Calculated properties

formula; symmetry; case; theory; remark; result
CdInPSe; R3m; on the lattice of CdInPS; PBE0; -; calculated bandgap energy 2.05 eV
tetragonal intermetallic ZrNb2Al; No. 123; -; r2SCAN+SOC; -; enthalpy of formation -0.12 eV per atom
AgCuSn; I4mm; -; PET-OMAD-S (machine-learned potential); without LO-TO splitting; highest-frequency Γ mode without LO–TO splitting 177 cm-1
tetragonal intermetallic HfZr2Zn3; No. 123; -; HSE06; -; "elastic tensor component C33 149.8 GPa; elastic tensor component C44 84.61 GPa; Voigt-Reuss-Hill Poisson ratio ν_VRH 0.294; isotropic aggregate V_P 4.692 km s⁻¹; transverse sound velocity v_t of the polycrystalline aggregate 2.533 km s⁻¹; Debye temperature derived from elastic moduli 319.3 K"